DFT results

Formula, Symmetry, Theory, Density of states within about 0.2 eV of the Fermi level [states/eV per atom]
Ag2Ca4GaIn, "R-3m, rhombohedral", DFT-LDA, 0.618